We ran DFT-r2SCAN on LiMn2Al intermetallic (space group Fm-3m) and found that its shear modulus G is 55 GPa and its Young's modulus E is 128 GPa.
When TiCrMnC (space group P4/mmm) is calculated with DFT-PBEsol, the shear modulus G is 137 GPa and the Young's modulus E is 335 GPa.
We ran DFT-r2SCAN on Mn6CoGe (manganese cobalt germanide) (space group Amm2) and found that its shear modulus G is 50 GPa and its Young's modulus E is 128 GPa.
When Hf4NbC5 (hafnium niobium carbide) (space group R-3m) is calculated with DFT-r2SCAN, the shear modulus G is 204 GPa and the Young's modulus E is 484 GPa.
We ran DFT-r2SCAN on BaNi9 intermetallic (space group P-3) and found that its shear modulus G is 23 GPa and its Young's modulus E is 61 GPa.
We ran DFT-r2SCAN on Ag3CdFe3F14 (silver cadmium iron fluoride) (space group R-3m) and found that its shear modulus G is 28 GPa and its Young's modulus E is 73 GPa.
When C21N (space group P-1) (no spin) is calculated with r2SCAN+rVV10, the shear modulus G is 122 GPa and the Young's modulus E is 293 GPa.
When Ti4Fe8Sn3Sb (titanium iron tin antimonide) (space group Pm-3m) is calculated with DFT-r2SCAN, the shear modulus G is 80 GPa and the Young's modulus E is 200 GPa.
We ran DFT-r2SCAN on VCoRuSi (space group P4/nmm) and found that its shear modulus G is 115 GPa and its Young's modulus E is 301 GPa.
When Ag3Al2F12Fe3O3 (space group R32) is calculated with DFT-r2SCAN, the shear modulus G is 19 GPa and the Young's modulus E is 52 GPa.
When wurtzite lithium bromide is calculated with r2SCAN+rVV10, the shear modulus G is 7 GPa and the Young's modulus E is 19 GPa. Experimentally, LiBr (NaCl structure, Fm-3m) has a Young's modulus of 37.67 GPa (polycrystal, 298 K, Voigt-Reuss-Hill average of single-crystal constants, from single-crystal elastic constants). Experimentally, LiBr (rock salt, Fm-3m) has a shear modulus of 14.7 GPa (300 K, Hill average of single-crystal elastic constants, ultrasonic pulse).
We ran DFT-PBEsol on LaYCo2Ru2 intermetallic (space group Imm2) and found that its shear modulus G is 34 GPa and its Young's modulus E is 94 GPa.
When Mn3Pb intermetallic (space group Cmcm) is calculated with DFT-r2SCAN, the shear modulus G is 29 GPa and the Young's modulus E is 76 GPa.
When CaMo2Al20 intermetallic (space group Fd-3m) is calculated with DFT-r2SCAN, the shear modulus G is 56.1 GPa and the Young's modulus E is 142 GPa.
When YAg2O4 (space group C2/c) is calculated with DFT-r2SCAN, the shear modulus G is 54 GPa and the Young's modulus E is 146 GPa.
When manganese orthovanadate (space group Cmce) is calculated with r2SCAN+U, the shear modulus G is 50 GPa and the Young's modulus E is 132 GPa.
When SrCu2PdO4 (strontium copper palladium oxide) (space group Ama2) is calculated with r2SCAN+U, the shear modulus G is 78 GPa and the Young's modulus E is 201 GPa.
We ran r2SCAN+U on Mn3O8Si (space group P2/m) and found that its shear modulus G is 147 GPa and its Young's modulus E is 372 GPa.
We ran r2SCAN+U on KMo3O8 (potassium molybdenum oxide) (space group C2/c) and found that its shear modulus G is 15 GPa and its Young's modulus E is 38 GPa.
When CoPdGe (space group P4/nmm) is calculated with DFT-r2SCAN, the shear modulus G is 46 GPa and the Young's modulus E is 125 GPa.
When Co2CuGa4 intermetallic (space group P4/mmm) is calculated with DFT-r2SCAN, the shear modulus G is 73 GPa and the Young's modulus E is 188 GPa.
When CsNdCdTe3 (cesium neodymium cadmium telluride) (space group Cmcm) is calculated with r2SCAN+rVV10, the shear modulus G is 13 GPa and the Young's modulus E is 32 GPa.
When FeLaMoO6Sr (space group P2_1/m) is calculated with r2SCAN+U, the shear modulus G is 70 GPa and the Young's modulus E is 184 GPa.
We ran r2SCAN+U on Li2FeO3 (space group C2/m) and found that its shear modulus G is 62 GPa and its Young's modulus E is 157 GPa.
When Ba3K2Nb2O13Re2 (space group I4/mmm) is calculated with DFT-r2SCAN, the shear modulus G is 86 GPa and the Young's modulus E is 220 GPa.
We ran DFT (LDA) on vanadium diselenide (space group P-3m1) and found that its shear modulus G is 36 GPa and its Young's modulus E is 89 GPa.
We ran DFT-r2SCAN on chromium gallium carbide (space group R-3m) and found that its shear modulus G is 86 GPa and its Young's modulus E is 214 GPa.
When CFMgSc (space group P6_3mc) is calculated with DFT-r2SCAN, the shear modulus G is 61 GPa and the Young's modulus E is 152 GPa.
When AlB2InO6 (space group R32) is calculated with DFT-r2SCAN, the shear modulus G is 103 GPa and the Young's modulus E is 264 GPa.
When MnAl2VSe5 (manganese aluminum vanadium selenide) (space group Cm) is calculated with DFT-r2SCAN, the shear modulus G is 16 GPa and the Young's modulus E is 41 GPa.
When MnZrO3 (manganese zirconium oxide) (space group R3c) is calculated with r2SCAN+U, the shear modulus G is 75 GPa and the Young's modulus E is 197 GPa.
When PtGaO2 (platinum gallium oxide) (space group R-3m) is calculated with DFT-r2SCAN, the shear modulus G is 95 GPa and the Young's modulus E is 249 GPa.